DFT results

amorphous HfO₂ with 6.7 OH/nm², tetrakis(dimethylamido)hafnium adsorbed on a full inhibitor layer of aniline (bound by aniline + OH* → C6H6N* + H2O; 4.2 per nm²), less one molecule per cell,, surface cell area 1.19 nm², p = 10 Pa | transition-state theory on ωB97M-V//r²SCAN+rVV10 (remark: not checked against measurements; one patch of a glass that a learned potential made; with estimated vibrations) | log10 of the fractional coverage of physisorbed or chemisorbed intact molecules in equilibrium with the gas at 250 °C, not counting reactions: -5.5
amorphous Si₃N₄ with 4.3 NH₂ and 4.3 NH per 100 Å² of surface, butyltrihydroxysilane adsorbed, surface cell area 1.16 nm², p = 10 Pa | transition-state theory on ωB97M-V//r²SCAN+rVV10 (remark: not checked against measurements; one patch of a glass that a learned potential made; the slab has a lower form) | log10 of the fractional coverage of physisorbed or chemisorbed intact molecules in equilibrium with the gas at 250 °C, not counting reactions: -3.2
amorphous SiO2 with 4.1 OH per nm², bis(ethylcyclopentadienyl)ruthenium adsorbed on a full inhibitor layer of (3-aminopropyl)triethoxysilane (bound by APTES + H* → SiC7H18NO2* + C2H6O; 1.4 per nm²), less one molecule per cell,, 1.45 nm² cell, gas at 10 Pa | transition-state theory on HSE06-D3(BJ)//r²SCAN+rVV10 (remark: not checked against measurements; one patch of a glass that a learned potential made; the slab has a lower form; with estimated vibrations) | log10 of the fractional coverage of physisorbed or chemisorbed intact molecules in equilibrium with the gas at 250 °C, not counting reactions: -3.3
amorphous Al₂O₃ with 7.2 OH/nm², trimethylgallium adsorbed on a full inhibitor layer of (dimethylamino)trimethylsilane (bound by SiMe3(NMe2) + H* → SiC3H9* + C2H7N; 2.7 per nm²), surface cell area 1.11 nm², p = 10 Pa | transition-state theory on ωB97M-V//r²SCAN+rVV10 (remark: not checked against measurements; one patch of a glass that a learned potential made; the slab has a lower form; with estimated vibrations) | log10 of the fractional coverage of physisorbed or chemisorbed intact molecules in equilibrium with the gas at 250 °C, not counting reactions: -6.7
bare W(110), bis(cyclopentadienyl)dihydridomolybdenum adsorbed on a full inhibitor layer of acetylacetone (enol) (bound by Hacac → C5H7O2* + ½ H2; 2.7 per nm²), 1.48 nm² cell, gas at 10 Pa | transition-state theory on rev-vdW-DF2//r²SCAN+rVV10 (remark: not checked against measurements; with estimated vibrations) | log10 of the fractional coverage of physisorbed or chemisorbed intact molecules in equilibrium with the gas at 250 °C, not counting reactions: -9.3
clean (110) facet of Mo, (1-ethyl-1,4-cyclohexadiene)(ethylbenzene)ruthenium adsorbed, surface cell area 1.12 nm², p = 10 Pa | transition-state theory on r²SCAN+rVV10 (remark: crowded by its periodic images; the adsorbed molecule has a nearly broken bond) | log10 of the fractional coverage of physisorbed or chemisorbed intact molecules in equilibrium with the gas at 250 °C, not counting reactions: 0.0
clean (0001) facet of Ru, TiCl4 adsorbed on a full inhibitor layer of acetylacetone (enol) (bound by Hacac → C5H7O2* + ½ H2; 2.5 per nm²), less one molecule per cell,, surface cell area 1.57 nm², p = 10 Pa | transition-state theory on optB88-vdW//r²SCAN+rVV10 (remark: not checked against measurements; with estimated vibrations) | log10 of the fractional coverage of physisorbed or chemisorbed intact molecules in equilibrium with the gas at 250 °C, not counting reactions: -1.2
hydroxylated monoclinic ZrO₂(-111) facet bearing 4.5 bridging OH groups per square nanometer, MoO2Cl2 adsorbed on a full inhibitor layer of aniline (bound by aniline + OH* → C6H6N* + H2O; 2.3 per nm²), surface cell area 1.33 nm², p = 10 Pa | transition-state theory on optB88-vdW//r²SCAN+rVV10 (remark: not checked against measurements; with estimated vibrations) | log10 of the fractional coverage of physisorbed or chemisorbed intact molecules in equilibrium with the gas at 400 °C, not counting reactions: -0.3
TiN(111) terminated by a full O overlayer where the next N plane would sit, with one H per three O, pyridine adsorbed, surface cell area 0.93 nm², p = 10 Pa | transition-state theory on optB88-vdW//r²SCAN+rVV10 (remark: not checked against measurements) | log10 of the fractional coverage of physisorbed or chemisorbed intact molecules in equilibrium with the gas at 250 °C, not counting reactions: -4.1